{"compound": "CHf5N4", "space_group": "C2/m", "system": "(100) surface, 18.5 Å thick film", "method": "HSEsol", "WF [eV]": 3.94}